| Formula | Symmetry | Case | Theory | Substitution energy E_sub [eV] |
|---|---|---|---|---|
| ordered Sn0.25Si0.25Ge0.5 | P3m1, trigonal | Sn-site Al, 1 of 9 replaced | MACE-MPA-0 (machine-learned potential) | 0.0 |